SCAN+rVV10 predicts that MgRh2In (space group Cmcm) (remark: doubtful: it includes the strain energy of another functional's geometry) has a ΔH_mix relative to Rh3In (P63/mmc) and Mg3In (P63/mmc) of -432.6 meV per atom.